{"compound": "ZrSe2", "space_group": "#164", "system": "under uniaxial strain of +2% in the [1-100] direction", "method": "MACE-MPA-0+D3(BJ) (machine-learned potential)", "energy relative to the unstrained cell [meV/atom]": 3.079, "uniaxial stress, positive in tension [GPa]": 1.982}
{"compound": "Mn2FePd3", "space_group": "#65", "system": "+1.8% shear, axes [100] and [001]", "method": "SevenNet-0 (machine-learned potential)", "remark": "doubtful: it relaxed to a cell whose proportions differ from the given one's by over 8%", "energy relative to the unstrained cell [meV/atom]": 1.361, "shear stress [GPa]": 1.853}
{"compound": "CoPd3Cu2Sn6", "space_group": "P-3m1", "system": "-3% uniaxial strain along [0001]", "method": "CHGNet 0.3.0 (machine-learned potential)", "energy relative to the unstrained cell [meV/atom]": 3.070, "uniaxial stress, positive in tension [GPa]": -1.782}
{"compound": "MgI2", "space_group": "#166", "system": "+1.5% (0001) biaxial strain", "method": "PBE+D3(BJ)", "energy relative to the unstrained cell [meV/atom]": 2.546, "mean in-plane stress, positive in tension [GPa]": 0.834}